SCAN gives Ag2SiTe3 (space group Imm2) (remark: doubtful: it includes the strain energy of another functional's geometry) an energy of formation of -0.04 eV per atom.

r²SCAN predicts that Sb4SiSe2S6 (space group R3m) has an energy of formation of -0.35 eV per atom.

LDA gives AuSbS2 (space group #2) (remark: doubtful: it includes the strain energy of another functional's geometry) an energy of formation of -0.12 eV per atom.

PET-OMat-S (machine-learned potential) gives PdNi5C2 (space group #5) an energy of formation of 0.08 eV per atom.

HSE predicts that SnRh2YMgSi (space group #12) (remark: doubtful: it includes the strain energy of another functional's geometry) has an energy of formation of -0.94 eV per atom.

MACE-MPA-0 (machine-learned potential) predicts that BiSc5Sb3Te (space group #8) has an energy of formation of -0.95 eV per atom.

r²SCAN gives Sn3AlZn4SrBa (space group #24) an energy of formation of -0.40 eV per atom.

BEEF-vdW gives InMn7Ti (space group #44) (remark: doubtful: it includes the strain energy of another functional's geometry) an energy of formation of 0.11 eV per atom.

GGA-PBEsol gives Hf3WY3N8 (space group #166) an energy of formation of -1.67 eV per atom.

rev-vdW-DF2 gives Cu2HfSi2 (space group #139) (remark: doubtful: it includes the strain energy of another functional's geometry) an energy of formation of -0.36 eV per atom.

TM gives HRhS2 (space group Pmn21) (remark: doubtful: it includes the strain energy of another functional's geometry) an energy of formation of -0.38 eV per atom.

r²SCAN gives Al2AgCuCo (space group #63) an energy of formation of 0.14 eV per atom.

r²SCAN predicts that CuAgCaSi2 (space group #119) has an energy of formation of -0.33 eV per atom.

r²SCAN gives Sn4AuSb3 (space group #31) an energy of formation of 0.02 eV per atom.

GGA-PBEsol gives Al10Ni3CoTi2 (space group #38) an energy of formation of -0.55 eV per atom.

r²SCAN+D3(BJ) predicts that TiBr2I (space group #63) (remark: doubtful: it includes the strain energy of another functional's geometry) has an energy of formation of -1.48 eV per atom.

PET-OMAD-S (machine-learned potential) gives InNb5 (space group #123) an energy of formation of 0.01 eV per atom.

PET-OMat-S (machine-learned potential) predicts that Ni2Pd2Pt4FeMn11 (space group #107) (remark: doubtful: it relaxed to a cell whose proportions differ from the given one's by over 8%) has an energy of formation of -0.16 eV per atom.

PET-OMat-S (machine-learned potential) predicts that ZnNi2PdSc4 (space group #166) has an energy of formation of -0.55 eV per atom.

vdW-DF-C09 gives Pt3TeSe2S3 (space group #8) (remark: doubtful: it includes the strain energy of another functional's geometry) an energy of formation of -0.41 eV per atom.

MACE-MPA-0+D3(BJ) (machine-learned potential) predicts that LaTaO4 (space group Cmc21) has an energy of formation of -3.47 eV per atom.

PET-MAD-S 1.6 (machine-learned potential) gives Nb3Hf4C7 (space group #12) an energy of formation of -0.96 eV per atom.

PET-OMat-S (machine-learned potential) gives Zn8Au3 (space group #12) an energy of formation of -0.16 eV per atom.

OFR2 predicts that FeCo9 (space group P-6m2) (remark: doubtful: it includes the strain energy of another functional's geometry) has an energy of formation of 0.03 eV per atom.